DFT results

gaseous RuS3⁺, doublet, rearranged, cation of: ruthenium trisulfide | ωB97X-D3(BJ) | shortest Ru–S distance: 2.010 angstrom